Simulation summary

Hf3GaCN [P-3m1] | r2SCAN meta-GGA | states at the Fermi level 0.30 per eV per atom
Ba2IrGa6 [P-3m1] | r2SCAN meta-GGA | states at the Fermi level 0.39 per eV per atom
Hf2Al3Si2 [C2/m] | r2SCAN meta-GGA | states at the Fermi level 0.40 per eV per atom
Sc2C [P6_3/mmc] | r2SCAN meta-GGA | states at the Fermi level 0.45 per eV per atom